Simulation summary

| Crystal | Space group | Case | Method | Remark | Result | measured |
|---|---|---|---|---|---|---|
| PdNi2Sn | P4/mmm | - | r2SCAN+rVV10 | - | volume per atom 13.6 A^3/atom | - |
| Pb<sub>4</sub>SSe<sub>2</sub>Te | No. 160 | at a pressure of 6 GPa | DFT (LDA) | doubtful: the gap is so narrow that the bands may be crossed or inverted | computed min. direct gap 0.083 eV | - |
| ZnMoN<sub>2</sub> | No. 194 | +0.5% biaxial strain parallel to (0001) | DFT-HSE06 | - | computed VBM–CBM gap 0.98 eV | - |
| scheelite-type barium molybdate | No. 88 | - | DFT-PBEsol | - | formation energy from the elements -2.64 eV per atom | formation enthalpy = -373.8 kcal/mol (298 K) |
| LuCu2In | Fm-3m | on the lattice of LuAu2In | DFT-r2SCAN | - | electron-phonon resistivity at 300 K 28.6 μΩ·cm | - |
| antiperovskite Mn<sub>3</sub>InN | - | - | DFT (LDA) | - | net spin moment 0.56 μ_B/atom | saturation moment per atom = 0.618 μB (perovskite, ferromagnetic, per Mn atom) |
| Rb<sub>2</sub>OsO<sub>2</sub>F<sub>4</sub> | No. 12 | - | r2SCAN+D3(BJ)-ATM | without LO-TO splitting | maximum zone-center phonon frequency (no LO-TO splitting) 957 cm⁻¹ | - |
| SrRhZn | No. 129 | - | DFT-PBEsol | - | lowest q = 0 optical phonon frequency ν<sub>opt</sub> (minus sign if imaginary) 78.77 cm⁻¹; phonon-limited in-plane resistivity ρ<sub>ab</sub> at 300 K 12.04 μΩ·cm; ρ<sub>ph</sub>(300 K) along c 52.41 μΩ·cm; total EPC strength λ 0.265; 300 K electron mean free path 10.61 nm | - |
| MnHfN<sub>2</sub> | No. 156 | - | DFT-PBEsol | - | C<sub>13</sub> 194.2 GPa; C<sub>33</sub> 449.5 GPa; C<sub>44</sub> 70.00 GPa; VRH Poisson's ratio 0.343; polycrystalline P-wave velocity 6.213 km s⁻¹; isotropic aggregate V<sub>S</sub> 3.040 km s⁻¹ | - |
| Zn<sub>3</sub>SiAl | No. 186 | - | HSEsol | doubtful: the k-mesh, or the interpolation on it, may be too coarse | mean density of states in a window of roughly ±0.2 eV centred on E<sub>F</sub> 0.342 states/eV per atom | - |
| Ir3Zn | P-6m2 | on the lattice of Co3Zn | HSE12 | - | computed VBM–CBM gap 0.00 eV | - |
| GaF (gallium monofluoride) | No. 74 | - | rVV10 | without LO-TO splitting | maximum zone-center phonon frequency (no LO-TO splitting) 334 cm⁻¹ | - |